Computed values

According to r2SCAN, harmonic, Rb2ScSbSe4 [R-3m] has a most imaginary phonon (negative, or 0 if there is none) by r2SCAN of -34 cm⁻¹.